Computed values

With r2SCAN+rVV10, we obtain for a freestanding anatase-phase (I41/amd) TiO₂ nanosheet with (100) faces and 8 cation layers (2×1 cell, with 2 × (O replaced by 2 F) on each face per 72 Å² cell) (remark: not checked against measurements) a surface stress fxx (x along the 7.55 Å cell edge, tensile > 0) of 1.81 N/m, a transverse surface stress (90° to the 7.55 Å cell axis, tensile > 0) of 1.23 N/m and a magnitude of the surface shear stress along the 7.55 Å cell edge of 0.00 N/m.
With HSE06-D3(BJ)//r2SCAN+rVV10 with a ωB97M-V cluster correction, we obtain for the etch step (*O)3SiF + CH2F2(g) → (*O)2SiF2 + *OCH2F (CH2F2 breaking the Si-O back bond) on amorphous SiO2 with 4.1 OH per nm² (at the Si that starts bonded to F at 1.58, O at 1.60, O at 1.61 and O at 1.63 Å, whose 1.63 Å bond breaks, 1.45 nm² cell) (remark: not checked against measurements; one patch of a glass that a learned potential made; one site of one small amorphous model; the reference surface relaxed to a lower form; the surface is metastable, as it has a lower form) a reactant adsorption energy (negative if bound) of -0.37 eV and an energy of the product state with respect to the non-interacting reactants of -1.29 eV.